Task: estimate the r²SCAN+rVV10 result for PtPdNi<sub>4</sub> [F-43m, #216].
Answer: formation energy 0.04 eV per atom

Task: estimate the HISS result for wurtz-kesterite Ag<sub>2</sub>ZnSiS<sub>4</sub> (remark: without LO-TO splitting).
Answer: highest zone-center phonon frequency 545 cm⁻¹

Q: What does BEEF-vdW give for ScAgCuCd [F-43m, #216]?
A: The volume is 18.5 Å³ per atom.

Task: estimate the PBEsol+DMFT result for MoVSe2Te2 [P3m1].
Answer: largest lasting moment of a d shell in the paramagnet 0.719 μB, largest instantaneous moment of a d shell 1.959 μB and mass enhancement of the quasiparticles 1.709

Q: What does optPBE-vdW give for ordered Sr<sub>0.5</sub>Ca<sub>0.5</sub>AuAs [Imm2, #44]?
A: The volume is 24.4 Å³ per atom.

Task: estimate the GGA-PBEsol result for In<sub>3</sub>Al<sub>3</sub>As<sub>3</sub>N<sub>2</sub>Sb [Cm, #8].
Answer: formation energy -0.22 eV per atom

Q: What does GGA-PBEsol give for Ni<sub>2</sub>CuSn [I4/mmm, #139]?
A: The formation energy is -0.17 eV per atom.

Q: What does HSE give for LaTe2 [C2/m]?
A: The computed smallest direct gap is 1.458 eV.